Within r2SCAN molecular dynamics, one impact of a neutral 35 eV Ar atom on bare Ru(0001) (incident along the normal, on a line that passes 0.77 Å from Ru at the top and 1.30 Å from Ru 2.0 Å below the top, slab at 0 K, depths below the host's highest atom, negative above it) (remark: one trajectory, not a mean) is found to have a ΔPE at 29.5 fs of 12.53 eV, a ΔPE at 38.6 fs of 13.59 eV, a ΔPE at 56.1 fs of 8.97 eV, a ΔPE at 64 fs of 9.57 eV, a ΔPE at 71.7 fs of 11.66 eV and a ΔPE at 87.1 fs of 12.12 eV.

Within HSE, Ti replacing B in cubic boron monoarsenide (F-43m) (N↑ − N↓ equivalent to 0 μB at q = +1 and 1 μB at q = 0, higher-lying local minimum at q = +1) is found to have a trap level Et − Ev (+/0) of 0.30 eV and a trap depth Ec − Et (+/0) of 1.53 eV.

a single Sn adatom at an A step (with a square microfacet) of Os(0001) was studied in RPBE (remark: the same calculation in r2SCAN+rVV10 missed its lab check on metal adatoms), where its step-foot adsorption energy, E_ads = E(slab+atom) − E(slab) − E(atom) equals -4.893 eV.

Within HSE, S on a lattice site complexed with Pt on a lattice site in diamond cubic elemental silicon (charge +1, spin 1/2, about C1 symmetry, nucleus: Si with 3 Si at 2.34 to 2.37 Å and 1 Pt at 2.35 Å, 2.35 Å from the atom with the most spin) is found to have a Voronoi spin population of the atom of 0.196 electrons, a s-orbital spin population in the atom's PAW sphere of 0.014 electrons, a p-orbital spin population in the atom's PAW sphere of 0.069 electrons and a d-orbital spin population in the atom's PAW sphere of 0.001 electrons.